Crystal  Symmetry  System  Method  Remark  Result
BaPtSnGe2  I4mm, No. 107  -  r²SCAN  -  ab-plane electron-phonon resistivity at 300 K 15.41 μΩ-cm; phonon-limited resistivity along the c axis at 300 K 27.05 μΩ-cm; e-ph coupling constant 0.396; electron MFP at 300 K 9.904 nm
WTiSiGe3  Amm2, No. 38  -  r²SCAN  -  average volume per atom 15 Å³ per atom
AlGaN2  R-3m, No. 166  -  PET-OMat-S (machine-learned potential)  -  average volume per atom 9 Å³ per atom
CaMgVI6  P312, No. 149  -  HSE06+D3  -  crystallographic density Dx 4.373 g cm⁻³; mean nearest-neighbour (NN) spacing 2.910 Å; a-axis length 7.355 Å; unit-cell edge length c 7.107 Å; avg. distance from Mg to its 6 NNs 2.929 Å; avg. distance from Ca to its 6 NNs 3.104 Å
GaAl2BSb4  Pm  -  optPBE-vdW  without LO-TO splitting  highest Γ-point phonon frequency 493 cm⁻¹
ScPd2Ga  P4/mmm, No. 123  -  SCAN  -  density of states within about 0.2 eV of the Fermi energy 0.459 states/eV per atom; Fermi-surface average of vF 5.643 10⁵ m/s
ZrAlSe  P4/nmm, No. 129  -  HSE  -  heat of formation -1.0 eV/atom
Li3CoNi5Ge3  Imm2, No. 44  -  r²SCAN  -  heat of formation -0.3 eV/atom
AgAlO2  P63/mmc  -0.75% biaxial strain in the (11-20) plane  GAM  -  E(ε) − E(0) 1.606 meV per atom; average in-plane normal stress (+ tensile, − compressive) -2.659 GPa
Rh5Pt  P4/mmm, No. 123  -  HSE  -  density of states within about 0.2 eV of the Fermi energy 0.920 states/eV per atom
MgHg2Te3  Imm2, No. 44  -  OFR2  -  orientationally averaged effective hole mass (harmonic average) 0.135 m_e
AgCu8  I4/mmm, No. 139  +0.8% biaxial strain in the (001) plane  BEEF-vdW  -  E(ε) − E(0) 0.297 meV per atom; average in-plane normal stress (+ tensile, − compressive) 0.736 GPa